First-principles data

* ordered Hg0.5Zn0.5S in #160, Cu_{Zn}, 1 of 7 replaced: PBEsol energy of substitution 1.53 eV
* NiPdSi in #157, Ge_{Si} (next to 6 Ni and 3 Pd), 1 of 9 replaced: PET-OMAD-S (machine-learned potential) energy of substitution 0.86 eV
* ordered KTa0.5Nb0.5O3 in #225, Ca_{K}, 1 of 8 replaced: PET-OMat-S (machine-learned potential) (remark: doubtful: the cell's symmetry or starting geometry may have kept it from a lower structure) energy of substitution -2.08 eV
* Cu2NiSnSe4 in I-4, Ga substituting for Sn, 1 in 4: PBEsol energy of substitution -0.45 eV
* NbVS4 in #187, W_{Nb}, 1 of 4 replaced: MACE-MPA-0 (machine-learned potential) (remark: doubtful: it includes the strain energy of another functional's geometry) energy of substitution 0.48 eV
* ordered SnS0.2Se1.8 in #156, Sb_{Se} (site 8 of 9), 1 of 27 replaced: r2SCAN+rVV10 (remark: doubtful: it includes the strain energy of another functional's geometry) energy of substitution 2.16 eV
* HfSiTe, I substituting for Te in a sheet, under +0.5% of biaxial strain in its plane, 1 in 8: WC (remark: doubtful: it includes the strain energy of another functional's geometry) energy of substitution -0.02 eV
* CoNiSi4 in R-3m, Ge substituting for Si (10-fold site), 1 in 16: PET-OMAD-S (machine-learned potential) energy of substitution 0.67 eV
* ordered Ge0.1Si0.9 in #160, Mg_{Si} (site 4 of 9), 1 of 36 replaced: PET-OMat-S (machine-learned potential) energy of substitution 2.07 eV
* ReWO6 in #51, N_{O} (site 5 of 5), 1 of 24 replaced: r2SCAN (remark: doubtful: it includes the strain energy of another functional's geometry) energy of substitution 4.16 eV
* In5GaAlN7 in Cm, As substituting for N (site 2 of 7), 1 in 21: r2SCAN+D3(BJ)-ATM (remark: doubtful: it includes the strain energy of another functional's geometry) energy of substitution 1.71 eV
* rock-salt hafnium nitride, S_{N}, 1 of 16 replaced: PBE energy of substitution 2.81 eV
* HfZr3CN3 in R3m, S substituting for N (site 2 of 3), 1 in 12: r2SCAN energy of substitution 1.93 eV
* ScLuAl2O6 in P-3m1, F substituting for O (site 1 of 3), 1 in 18: r2SCAN energy of substitution 1.84 eV
* Hf4CN3 in Pm-3m, S substituting for C, 1 in 4: r2SCAN energy of substitution 1.62 eV
* AlGaO3 in #2, Pb_{Al}, 1 of 6 replaced: MACE-MPA-0+D3(BJ) (machine-learned potential) energy of substitution 6.74 eV
* tin monophosphide in #164, Pb_{Sn}, 1 of 18 replaced: MACE-MPA-0 (machine-learned potential) (remark: doubtful: it relaxed to a cell whose proportions differ from the given one's by over 8%) energy of substitution 0.25 eV
* chromium in #229, Ti_{Cr}, 1 of 32 replaced: PET-OMat-S (machine-learned potential) energy of substitution 0.00 eV
* silicon in #166, Sb_{Si}, (111)-oriented, in-plane biaxial strain of -2.4%, 1 of 32 sites doped: PW91 (remark: doubtful: it includes the strain energy of another functional's geometry) energy of substitution 1.23 eV
* pyrite-type magnesium ditelluride, I_{Te}, 1 of 16 replaced: r2SCAN (remark: doubtful: it includes the strain energy of another functional's geometry) energy of substitution 0.06 eV
* Al2Mg in #63, Ni_{Al} (next to 6 Al and 6 Mg), 1 of 24 replaced: PBE energy of substitution -0.74 eV
* ordered Mg0.5Hg0.5Se0.5Te0.5 in #160, Sb_{Se}, 1 of 7 replaced: r2SCAN+SOC (remark: doubtful: it includes the strain energy of another functional's geometry) energy of substitution 2.34 eV
* ordered Cd0.75Hg0.25S in #38, Ag_{Hg}, 1 of 4 replaced: rSCAN (remark: doubtful: it includes the strain energy of another functional's geometry) energy of substitution 1.03 eV
* WTiC2 in #166, Cl_{C}, 1 of 26 replaced: LDA energy of substitution 1.24 eV